First-principles data

Task: estimate the LDA result for Ag4Br2I3Cl3 (Cm) (remark: doubtful: it includes the strain energy of another functional's geometry).
Answer: energy of mixing from Ag2BrCl3 and Ag2BrI3 in the Pm structure -3.098 meV/atom